- c-BP, Li_{i} defect, charge +1, no free-carrier scattering, 1e20 defects/cm³: HSE06 (partly with r2SCAN force constants) + T-matrix and Boltzmann transport (remark: the same calculation in r2SCAN missed its lab check on dopants that give free carriers) lattice thermal conductivity at 300 K with a boundary scattering length of 20 nm 31.9 W/m·K, lattice thermal conductivity at 300 K with a boundary scattering length of 100 nm 89.7 W/m·K, lattice thermal conductivity at 300 K with a boundary scattering length of 1000 nm 223 W/m·K
- wurtzite GaN (P63mc), Nb on Ga's site, charge +2, no free-carrier scattering, 1e20 defects/cm³, averaged over directions: HSE06 (partly with r2SCAN force constants) + T-matrix and Boltzmann transport (remark: the same calculation in r2SCAN missed its lab check on dopants that give free carriers; the defect's scattering is probably a little low; from a small supercell, whose images affect the defect strongly) LTC at 300 K with the defect modelled solely by changes in interatomic force constants 161 W/m·K
- 4H-SiC (P63mc), Ru on Si's site, 4H polytype, hexagonal (h) Si site, neutral, averaged over directions: r2SCAN + T-matrix and Boltzmann transport (remark: this method missed its lab check; rough, as it's largely extrapolated to long waves) k_L (300 K, defect conc. 1e21 cm⁻³) 64.2 W/m·K
- β-Ga2O3, Mg_{Ga} defect, octahedral Ga site, charge -1, no free-carrier scattering, 1e20 defects/cm³, averaged over directions: r2SCAN + T-matrix and Boltzmann transport (remark: this method missed its lab check on dopants that give free carriers) lattice thermal conductivity κ_L at 300 K in the mass-only approximation for defect scattering 18.1 W/m·K
- bixbyite In2O3 (Ia-3), La on In's site, C2-symmetric In site, neutral, 1e20 defects/cm³: PBEsol (partly with r2SCAN force constants) + T-matrix and Boltzmann transport (remark: the same calculation in r2SCAN missed its lab check) lattice thermal conductivity at 300 K with a boundary scattering length of 20 nm 3.36 W/m·K, lattice thermal conductivity at 300 K with a boundary scattering length of 100 nm 5.41 W/m·K, lattice thermal conductivity at 300 K with a boundary scattering length of 1000 nm 9.00 W/m·K
- c-BAs, Al_{i} defect, charge +1, no free-carrier scattering, 1e20 defects/cm³: HSE06 (partly with r2SCAN force constants) + T-matrix and Boltzmann transport (remark: the same calculation in r2SCAN missed its lab check on dopants that give free carriers; rough, as its electronic state depends on the k-points; the force constants are rough) phonon thermal conductivity at 300 K including only the defect's force-constant perturbation and not its mass 141 W/m·K
- zinc-blende GeSi (F-43m), Se on Ge's site, ordered model, charge +1, 1 unpaired electron, no free-carrier scattering: HSE06 (partly with r2SCAN force constants) + T-matrix and Boltzmann transport (remark: the same calculation in r2SCAN missed its lab check on dopants that give free carriers; leaves out scattering by the defect's spin or reorientation; from a small supercell, whose images affect the defect strongly; the real, disordered material conducts heat much less well) lattice heat conductivity for 1 × 10¹⁷ defects per cubic centimetre at 300 K 132 W/m·K, κ_lat(300 K) at a defect concentration of 1×10¹⁸ cm⁻³ 124 W/m·K, phonon thermal conductivity at 300 K and a defect density of 1 × 10¹⁹ cm⁻³ 90.8 W/m·K, lattice thermal conductivity at 300 K for a defect concentration of 1 × 10²⁰ cm⁻³ 42.2 W/m·K, k_L (300 K, defect conc. 1e21 cm⁻³) 14.0 W/m·K
- wurtzite AlN, Pb_{Al} defect, charge -1, no free-carrier scattering, averaged over directions: PBEsol (partly with r2SCAN force constants) + T-matrix and Boltzmann transport (remark: the same calculation in r2SCAN missed its lab check on dopants that give free carriers; the defect's scattering is probably a little low) lattice heat conductivity for 1 × 10¹⁷ defects per cubic centimetre at 300 K 308 W/m·K, κ_lat(300 K) at a defect concentration of 1×10¹⁸ cm⁻³ 285 W/m·K, phonon thermal conductivity at 300 K and a defect density of 1 × 10¹⁹ cm⁻³ 212 W/m·K, lattice thermal conductivity at 300 K for a defect concentration of 1 × 10²⁰ cm⁻³ 84.8 W/m·K, k_L (300 K, defect conc. 1e21 cm⁻³) 19.0 W/m·K
- ZnInGaO4 (R3m), Sb on Zn's site, ordered model, charge +3, no free-carrier scattering, 1e20 defects/cm³: HSE06 (partly with r2SCAN force constants) + T-matrix and Boltzmann transport (remark: the same calculation in r2SCAN missed its lab check on dopants that give free carriers; the defect's scattering is probably a little low; the real, disordered material conducts heat much less well) κ_L (⊥ c, 300 K) 20.2 W/m·K, lattice thermal conductivity along the c axis at 300 K 14.8 W/m·K
- bromellite (BeO), H_{i} defect, charge +1, no free-carrier scattering, 1e20 defects/cm³, averaged over directions: HSE06 (partly with r2SCAN force constants) + T-matrix and Boltzmann transport (remark: the same calculation in r2SCAN missed its lab check on dopants that give free carriers; the defect's scattering is probably a little low; rough, as an atom is too loosely held to be harmonic) lattice thermal conductivity at 300 K with a boundary scattering length of 20 nm 45.0 W/m·K, lattice thermal conductivity at 300 K with a boundary scattering length of 100 nm 96.3 W/m·K, lattice thermal conductivity at 300 K with a boundary scattering length of 1000 nm 146 W/m·K
- cubic diamond (C), F_{i} defect, neutral, 1 unpaired electron, 1e20 defects/cm³: PBEsol (partly with r2SCAN force constants) + T-matrix and Boltzmann transport (remark: the same calculation in r2SCAN missed its lab check; leaves out scattering by the defect's spin or reorientation; from a small supercell, whose images affect the defect strongly; rough, as an atom is too loosely held to be harmonic) phonon thermal conductivity at 300 K including only the defect's force-constant perturbation and not its mass 661 W/m·K
- zinc-blende GaP (F-43m), Mg_{i} defect, charge +2, no free-carrier scattering, 1e20 defects/cm³: PBEsol (partly with r2SCAN force constants) + T-matrix and Boltzmann transport (remark: the same calculation in r2SCAN missed its lab check on dopants that give free carriers; the defect's scattering is probably a little low) lattice thermal conductivity at 300 K with a boundary scattering length of 20 nm 6.01 W/m·K, lattice thermal conductivity at 300 K with a boundary scattering length of 100 nm 13.1 W/m·K, lattice thermal conductivity at 300 K with a boundary scattering length of 1000 nm 29.9 W/m·K
- diamond cubic Si, Ga_{Si} defect, charge -1, no free-carrier scattering, 1e20 defects/cm³: r2SCAN + T-matrix and Boltzmann transport (remark: this method missed its lab check on dopants that give free carriers) lattice thermal conductivity κ_L at 300 K in the mass-only approximation for defect scattering 107 W/m·K, LTC at 300 K with the defect modelled solely by changes in interatomic force constants 146 W/m·K
- wurtzite ZnO (P63mc), P on O's site, charge -1, no free-carrier scattering, 1e20 defects/cm³: r2SCAN + T-matrix and Boltzmann transport (remark: this method missed its lab check on dopants that give free carriers; the defect's scattering is probably a little low; the change in the bonds probably reaches beyond the atoms calculated) κ_L (⊥ c, 300 K) 32.5 W/m·K, lattice thermal conductivity along the c axis at 300 K 36.5 W/m·K
- zinc-blende InAs, Se_{As} defect, charge +1, no free-carrier scattering, 1e20 defects/cm³: PBEsol (partly with r2SCAN force constants) + T-matrix and Boltzmann transport (remark: the same calculation in r2SCAN missed its lab check on dopants that give free carriers; the defect's scattering is probably a little low; the host's gap nearly or wholly closes in this functional) lattice thermal conductivity at 300 K with a boundary scattering length of 20 nm 3.00 W/m·K, lattice thermal conductivity at 300 K with a boundary scattering length of 100 nm 6.33 W/m·K, lattice thermal conductivity at 300 K with a boundary scattering length of 1000 nm 12.3 W/m·K
- zinc-blende GaAs (F-43m), O on As's site, charge +1, no free-carrier scattering: PBEsol (partly with r2SCAN force constants) + T-matrix and Boltzmann transport (remark: the same calculation in r2SCAN missed its lab check on dopants that give free carriers; the defect's scattering is probably a little low) lattice heat conductivity for 1 × 10¹⁷ defects per cubic centimetre at 300 K 35.8 W/m·K, κ_lat(300 K) at a defect concentration of 1×10¹⁸ cm⁻³ 35.0 W/m·K, phonon thermal conductivity at 300 K and a defect density of 1 × 10¹⁹ cm⁻³ 30.0 W/m·K, lattice thermal conductivity at 300 K for a defect concentration of 1 × 10²⁰ cm⁻³ 17.4 W/m·K, k_L (300 K, defect conc. 1e21 cm⁻³) 6.75 W/m·K
- cassiterite (SnO2), N_{O} defect, charge -1, no free-carrier scattering, 1e20 defects/cm³, averaged over directions: PBEsol (partly with r2SCAN force constants) + T-matrix and Boltzmann transport (remark: the same calculation in r2SCAN missed its lab check on dopants that give free carriers) lattice thermal conductivity κ_L at 300 K in the mass-only approximation for defect scattering 38.3 W/m·K
- α-Al2O3 (R-3c), Si_{O} defect, charge +4, Si relaxed off the site, like an interstitial beside a vacancy, no free-carrier scattering, 1e20 defects/cm³, averaged over directions: HSE06 (partly with r2SCAN force constants) + T-matrix and Boltzmann transport (remark: the same calculation in r2SCAN missed its lab check on dopants that give free carriers; the defect's scattering is probably a little low) lattice thermal conductivity at 300 K with a boundary scattering length of 20 nm 9.07 W/m·K, lattice thermal conductivity at 300 K with a boundary scattering length of 100 nm 13.4 W/m·K, lattice thermal conductivity at 300 K with a boundary scattering length of 1000 nm 19.5 W/m·K
- beta-Si3N4 (P63/m), S on N's site, 2c (on the threefold axis) N site, charge +1, no free-carrier scattering, 1e20 defects/cm³, averaged over directions: PBEsol (partly with r2SCAN force constants) + T-matrix and Boltzmann transport (remark: the same calculation in r2SCAN missed its lab check on dopants that give free carriers; the defect's scattering is probably a little low; this method makes the pure crystal's conductivity far too high) LTC at 300 K with the defect modelled solely by changes in interatomic force constants 115 W/m·K
- monoclinic HfO2 (P2_1/c), As_{Hf} defect, charge -1, no free-carrier scattering, 1e20 defects/cm³, averaged over directions: HSE06 (partly with r2SCAN force constants) + T-matrix and Boltzmann transport (remark: the same calculation in r2SCAN missed its lab check on dopants that give free carriers; the defect's scattering is probably a little low; the host's anharmonic force constants fit less well than usual) LTC at 300 K with the defect modelled solely by changes in interatomic force constants 11.4 W/m·K
- rock-salt MgO, F_{O} defect, charge +1, no free-carrier scattering: HSE06 (partly with r2SCAN force constants) + T-matrix and Boltzmann transport (remark: the same calculation in r2SCAN missed its lab check on dopants that give free carriers; the defect's scattering is probably a little low) lattice heat conductivity for 1 × 10¹⁷ defects per cubic centimetre at 300 K 54.9 W/m·K, κ_lat(300 K) at a defect concentration of 1×10¹⁸ cm⁻³ 54.8 W/m·K, phonon thermal conductivity at 300 K and a defect density of 1 × 10¹⁹ cm⁻³ 54.2 W/m·K, lattice thermal conductivity at 300 K for a defect concentration of 1 × 10²⁰ cm⁻³ 50.0 W/m·K, k_L (300 K, defect conc. 1e21 cm⁻³) 35.2 W/m·K
- B1 N1 (F-43m), O_{i} defect, neutral: HSE06 (partly with r2SCAN force constants) + T-matrix and Boltzmann transport (remark: the same calculation in r2SCAN missed its lab check; from a small supercell, whose images affect the defect strongly) lattice heat conductivity for 1 × 10¹⁷ defects per cubic centimetre at 300 K 903 W/m·K, κ_lat(300 K) at a defect concentration of 1×10¹⁸ cm⁻³ 888 W/m·K, phonon thermal conductivity at 300 K and a defect density of 1 × 10¹⁹ cm⁻³ 777 W/m·K, lattice thermal conductivity at 300 K for a defect concentration of 1 × 10²⁰ cm⁻³ 458 W/m·K, k_L (300 K, defect conc. 1e21 cm⁻³) 189 W/m·K
- monoclinic ZrO2, V_Zr, charge -4, no free-carrier scattering, 1e20 defects/cm³, axes a < b < c: r2SCAN + T-matrix and Boltzmann transport (remark: this method missed its lab check on dopants that give free carriers; the defect's scattering is probably a little low; the change in the bonds probably reaches beyond the atoms calculated; the host's anharmonic force constants fit less well than usual; a lower structure may have been missed; this charge state may not be the stable one) κ_L along a at 300 K 6.99 W/m·K, phonon thermal conductivity in the b direction at 300 K 8.09 W/m·K, κ_ph (⊥ ab, T = 300 K) 6.29 W/m·K